Computed values

PBEsol on HSE06 bands + SOC gives SrPH (R3m) an isotropic average of the electron mobility at T = 300 K of 66.02 cm2/V·s, a basal-plane electron mobility at 300 K of 63.20 cm2/V·s, an electron mobility along the c axis at 300 K of 71.65 cm2/V·s, a μ_h (300 K, directional average) of 66.71 cm2/V·s, an in-plane (ab) hole mobility at 300 K of 71.56 cm2/V·s and a μ_h,c (300 K) of 57.02 cm2/V·s. PBEsol on HSE06 bands + SOC gives N (Immm) (at 6 GPa) an isotropic average of the electron mobility at T = 300 K of 77.09 cm2/V·s. PBEsol on HSE06 bands + SOC gives Al2GaN4Sc (Pm) an isotropic average of the electron mobility at T = 300 K of 541.7 cm2/V·s. PBEsol on HSE06 bands + SOC gives AlGa2N3 (I-4m2) (-2.25% biaxial strain in the (110) plane) an isotropic average of the electron mobility at T = 300 K of 1250 cm2/V·s, an electron mobility (strain-plane average, 300 K) of 1251 cm2/V·s, an electron drift mobility at 300 K, perpendicular to the strain plane of 1248 cm2/V·s, a μ_h (300 K, directional average) of 110.8 cm2/V·s, a mean μ_p within the strained plane at T = 300 K of 121.1 cm2/V·s and a hole drift mobility perpendicular to the plane of strain (T = 300 K) of 90.18 cm2/V·s. PBEsol on HSE06 bands + SOC predicts that 2H-MoTe2 (+2% biaxial strain in the (0001) plane) has an isotropic average of the electron mobility at T = 300 K of 129.1 cm2/V·s, an electron mobility (strain-plane average, 300 K) of 193.4 cm2/V·s, an electron drift mobility at 300 K, perpendicular to the strain plane of 0.477 cm2/V·s, a μ_h (300 K, directional average) of 110.2 cm2/V·s, a mean μ_p within the strained plane at T = 300 K of 138.7 cm2/V·s and a hole drift mobility perpendicular to the plane of strain (T = 300 K) of 53.23 cm2/V·s. PBEsol on HSE06 bands + SOC gives BInPSb (R3m) an isotropic average of the electron mobility at T = 300 K of 320.3 cm2/V·s, a basal-plane electron mobility at 300 K of 302.7 cm2/V·s, an electron mobility along the c axis at 300 K of 355.6 cm2/V·s, an electron mobility μ_e in the loading direction at T = 300 K of 355.6 cm2/V·s, a mean transverse electron mobility (⊥ to the loading axis, 300 K) of 302.7 cm2/V·s and a μ_h (300 K, directional average) of 1102 cm2/V·s. PBEsol on HSE06 bands + SOC gives AlAsB2P2 (I-4m2) an isotropic average of the electron mobility at T = 300 K of 530.0 cm2/V·s, a basal-plane electron mobility at 300 K of 469.8 cm2/V·s, an electron mobility along the c axis at 300 K of 650.5 cm2/V·s, a μ_h (300 K, directional average) of 1034 cm2/V·s, an in-plane (ab) hole mobility at 300 K of 1059 cm2/V·s and a μ_h,c (300 K) of 984.8 cm2/V·s. PBEsol on HSE06 bands + SOC predicts that RbYSeTe (R3m) has an isotropic average of the electron mobility at T = 300 K of 31.47 cm2/V·s, a basal-plane electron mobility at 300 K of 34.99 cm2/V·s, an electron mobility along the c axis at 300 K of 24.41 cm2/V·s, a μ_h (300 K, directional average) of 35.73 cm2/V·s, an in-plane (ab) hole mobility at 300 K of 49.62 cm2/V·s and a μ_h,c (300 K) of 7.960 cm2/V·s. PBEsol on HSE06 bands + SOC gives B2NP (Pmc21) an isotropic average of the electron mobility at T = 300 K of 698.5 cm2/V·s. PBEsol on HSE06 bands + SOC gives HfMgN2 (I41/amd) (+1.2% uniaxial strain along [100]) an isotropic average of the electron mobility at T = 300 K of 434.2 cm2/V·s, an electron mobility μ_e in the loading direction at T = 300 K of 554.9 cm2/V·s and a mean transverse electron mobility (⊥ to the loading axis, 300 K) of 373.9 cm2/V·s. PBEsol on HSE06 bands + SOC predicts that B3 BeSe (-2.4% biaxial strain in the (111) plane) has an isotropic average of the electron mobility at T = 300 K of 594.4 cm2/V·s, an electron mobility (strain-plane average, 300 K) of 582.6 cm2/V·s, an electron drift mobility at 300 K, perpendicular to the strain plane of 618.0 cm2/V·s, a μ_h (300 K, directional average) of 457.7 cm2/V·s, a mean μ_p within the strained plane at T = 300 K of 599.4 cm2/V·s and a hole drift mobility perpendicular to the plane of strain (T = 300 K) of 174.3 cm2/V·s. PBEsol on HSE06 bands + SOC gives Al2PSb (P-4m2) (+2% biaxial strain in the (110) plane) an isotropic average of the electron mobility at T = 300 K of 658.4 cm2/V·s, an electron mobility (strain-plane average, 300 K) of 735.7 cm2/V·s, an electron drift mobility at 300 K, perpendicular to the strain plane of 503.7 cm2/V·s, a μ_h (300 K, directional average) of 732.9 cm2/V·s and a hole drift mobility perpendicular to the plane of strain (T = 300 K) of 961.4 cm2/V·s.